Computed values

amorphous SiO2 slab bearing 4.1 OH per square nanometer of surface, band of the O-H stretch of OH bonded to Si (2 modes per cell) at the reacting site before the step O-H* + SiMe3(NMe2) → O-SiMe2(NMe2)* + CH4, 1.5 nm² cell / PBEsol (remark: one small patch, and a learned potential made the glass) / mean bond length ⟨r⟩ of the stretching bonds: 0.970 angstrom